Calculated properties

We ran rev-vdW-DF2 on CuSn3O4 (P4mm) (-0.5% biaxial strain in the (001) plane) and found that its V/N is 17 Å³/atom.
We ran PBE+D3(BJ) on zinc-blende InAs (F-43m) (+2.25% shear strain between [001] and [110]) and found that its lowest q = 0 optical phonon frequency ν_opt (minus sign if imaginary) is 210.0 cm-1.
We ran PBE+D3 on tetragonal SiS2 and found that its calculated VBM–CBM gap is 3.0 eV.
We ran GFN1-xTB (tight binding) on SiGe (P63/mmc) and found that its V/N is 19 Å³/atom.